formula; system; method; remark; result
a-SiO2 (4.1 OH/nm²); dicarbonyl(cyclopentadienyl)cobalt adsorbed, simulation cell cross-section 1.45 nm²; transition-state theory on HSE06-D3(BJ)//r2SCAN+rVV10; "not checked against measurements; one patch of a glass that a learned potential made; the slab has a lower form"; "Arrhenius E_des for intact molecular desorption at 250 °C 0.82 eV; log10[k_des,mol (s⁻¹)] at 150 °C 7.6; log10[k_des,mol (s⁻¹)] at 250 °C 9.5; log10[k_des,mol (s⁻¹)] at 350 °C 10.8; log10[k_des,mol (s⁻¹)] at 450 °C 11.7"
a-Si3N4 surface bearing 4.3 NH2 groups and 4.3 NH groups per nm²; "HfCl4 adsorbed on a full inhibitor layer of HCOOH (bound by HCOOH + NH2* → CHO2* + NH3; 4.3 per nm²), less one molecule per cell,, simulation cell cross-section 1.16 nm²"; transition-state theory on ωB97M-V//r2SCAN+rVV10; "not checked against measurements; one patch of a glass that a learned potential made; the slab has a lower form; with estimated vibrations"; "Arrhenius E_des for intact molecular desorption at 250 °C 1.71 eV; log10[k_des,mol (s⁻¹)] at 150 °C -2.5; log10[k_des,mol (s⁻¹)] at 250 °C 1.4; log10[k_des,mol (s⁻¹)] at 350 °C 4.1"
bare (110) face of tungsten; "bis(cyclopentadienyl)dimethylhafnium adsorbed on a full inhibitor layer of aniline (bound by aniline → C6H6N* + ½ H2; 2.0 per nm²), less one molecule per cell,, simulation cell cross-section 1.48 nm²"; transition-state theory on r2SCAN+rVV10; "not checked against measurements; with estimated vibrations"; "Arrhenius E_des for intact molecular desorption at 250 °C 2.01 eV; log10 of the frequency factor for molecular desorption in s⁻¹ at 250 °C 20.3; log10[k_des,mol (s⁻¹)] at 150 °C -3.6; log10[k_des,mol (s⁻¹)] at 250 °C 1.0; log10[k_des,mol (s⁻¹)] at 350 °C 4.1"